ωB97X-D3(BJ) gives gaseous TeI3 (name: tellurium triiodide) a stockholder (Hirshfeld) charge on Te of 0.28 e, a minimum Hirshfeld charge on a single I atom of -0.14 e, a highest q$_{Hirshfeld}$ among the I atoms of 0.00 e, a spin population (Hirshfeld) of the tellurium atom of 0.40, a minimum Hirshfeld atomic spin population ρ$_{s}$(I) of 0.03 and a highest iodine atomic spin population (Hirshfeld) of 0.28.